Calculated properties

crystal & space group & system & theory & result \\
\hline
InBAs$_2$ & R3m, #160 & - & AM05 & DOS within ~0.2 eV of E$_F$ 0.118 states/eV per atom \\
Co$_4$Ni$_3$Cu & Pmmm, #47 & at 4 GPa & DFT-r2SCAN & DOS within ~0.2 eV of E$_F$ 0.686 states/eV per atom; spin polarization near E$_F$ -60.15 %; highest spin magnetic moment among all atomic sites 1.921 μB \\